{"compound": "bare (0001)-oriented Ru", "system": "band of the torsion of CH3 bonded to N (6 modes per cell) at the reacting site after the step Ti(NMe2)4 → Ti(NMe2)3* + NMe2*, slab model with a cell area of 1.0 nm²", "method": "r2SCAN+rVV10", "remark": "the product may have lower forms", "share of the named motion in the band [%]": 46}
{"compound": "bare (110)-oriented Mo", "system": "band of the up-and-down vibration of H bonded to three Mo (mixed with the in-plane vibration of H bonded to three Mo; one mode per cell) at the reacting site after the step AlHMe2 → AlMe2* + H*, slab model with a cell area of 1.1 nm²", "method": "r2SCAN+rVV10", "remark": "the product may have lower forms", "share of the named motion in the band [%]": 61}